First-principles data

| formula | symmetry | theory | result |
|---|---|---|---|
| C9H9ClN4O | P-1, no. 2 | r2SCAN with spin–orbit coupling | VB spin splitting 0.00 meV; valence-band linear Rashba/Dresselhaus spin-splitting coefficient 0.00 eV Å; spin-splitting energy ΔE (CB) 0.00 meV; k-linear conduction-band spin-splitting coefficient 0.00 eV Å |
| Li3LaTe3 | R-3, no. 148 | r2SCAN with spin–orbit coupling | VB spin splitting 0.00 meV; valence-band linear Rashba/Dresselhaus spin-splitting coefficient 0.00 eV Å; spin-splitting energy ΔE (CB) 0.00 meV; k-linear conduction-band spin-splitting coefficient 0.00 eV Å |
| CsHBrCl | Ima2, no. 46 | r2SCAN with spin–orbit coupling | VB spin splitting 2 meV; valence-band linear Rashba/Dresselhaus spin-splitting coefficient 0.06 eV Å; spin-splitting energy ΔE (CB) 0.00 meV |
| C10H12N2O2 | P-1, no. 2 | r2SCAN with spin–orbit coupling | VB spin splitting 0.00 meV; valence-band linear Rashba/Dresselhaus spin-splitting coefficient 0.00 eV Å; spin-splitting energy ΔE (CB) 0.00 meV; k-linear conduction-band spin-splitting coefficient 0.00 eV Å |
| Rb3GeCl7 | P4/mbm, no. 127 | r2SCAN with spin–orbit coupling | VB spin splitting 0.00 meV; valence-band linear Rashba/Dresselhaus spin-splitting coefficient 0.00 eV Å; spin-splitting energy ΔE (CB) 0.00 meV; k-linear conduction-band spin-splitting coefficient 0.00 eV Å |
| SrZrWO6 | P-31c, no. 163 | r2SCAN with spin–orbit coupling | VB spin splitting 0.00 meV; valence-band linear Rashba/Dresselhaus spin-splitting coefficient 0.00 eV Å; spin-splitting energy ΔE (CB) 0.00 meV; k-linear conduction-band spin-splitting coefficient 0.00 eV Å |
| C14H12F2N2O3 | P-1, no. 2 | r2SCAN with spin–orbit coupling | VB spin splitting 0.00 meV; valence-band linear Rashba/Dresselhaus spin-splitting coefficient 0.00 eV Å; spin-splitting energy ΔE (CB) 0.00 meV; k-linear conduction-band spin-splitting coefficient 0.00 eV Å |
| SrGeSeO6 | P312 | r2SCAN with spin–orbit coupling | VB spin splitting 5 meV; spin-splitting energy ΔE (CB) 0.00 meV |
| BaNbF7 | P2_1/m, no. 11 | r2SCAN with spin–orbit coupling | VB spin splitting 0.00 meV; valence-band linear Rashba/Dresselhaus spin-splitting coefficient 0.00 eV Å; spin-splitting energy ΔE (CB) 0.00 meV; k-linear conduction-band spin-splitting coefficient 0.00 eV Å |
| C10H8BrN3O2 | P-1, no. 2 | r2SCAN with spin–orbit coupling | VB spin splitting 0.00 meV; valence-band linear Rashba/Dresselhaus spin-splitting coefficient 0.00 eV Å; spin-splitting energy ΔE (CB) 0.00 meV; k-linear conduction-band spin-splitting coefficient 0.00 eV Å |
| AgCoO2 (silver cobalt oxide) | P6_3/mmc, no. 194 | r2SCAN with spin–orbit coupling | VB spin splitting 0.00 meV; valence-band linear Rashba/Dresselhaus spin-splitting coefficient 0.00 eV Å; spin-splitting energy ΔE (CB) 0.00 meV; k-linear conduction-band spin-splitting coefficient 0.00 eV Å |
| beta-germanium(IV) bromide | - | r2SCAN with spin–orbit coupling | VB spin splitting 0.00 meV; valence-band linear Rashba/Dresselhaus spin-splitting coefficient 0.00 eV Å; spin-splitting energy ΔE (CB) 0.00 meV; k-linear conduction-band spin-splitting coefficient 0.00 eV Å |
| ordered CsI0.2Br0.8 | I4/mmm, no. 139 | r2SCAN with spin–orbit coupling | VB spin splitting 0.00 meV; valence-band linear Rashba/Dresselhaus spin-splitting coefficient 0.00 eV Å; spin-splitting energy ΔE (CB) 0.00 meV; k-linear conduction-band spin-splitting coefficient 0.00 eV Å |
| chalcopyrite cadmium germanium arsenide | - | r2SCAN with spin–orbit coupling | VB spin splitting 4 meV; valence-band linear Rashba/Dresselhaus spin-splitting coefficient 0.33 eV Å; spin-splitting energy ΔE (CB) 0.00 meV; k-linear conduction-band spin-splitting coefficient 0.08 eV Å |
| Li3Mg2AuO6 | C2/m, no. 12 | r2SCAN with spin–orbit coupling | VB spin splitting 0.00 meV; valence-band linear Rashba/Dresselhaus spin-splitting coefficient 0.00 eV Å; spin-splitting energy ΔE (CB) 0.00 meV; k-linear conduction-band spin-splitting coefficient 0.00 eV Å |
| C7H9N | C2/c, no. 15 | r2SCAN with spin–orbit coupling | VB spin splitting 0.00 meV; valence-band linear Rashba/Dresselhaus spin-splitting coefficient 0.00 eV Å; spin-splitting energy ΔE (CB) 0.00 meV; k-linear conduction-band spin-splitting coefficient 0.00 eV Å |